According to rev-vdW-DF2, Ni10Si2Se3S [Amm2, orthorhombic] has a formation energy of -0.43 eV per atom.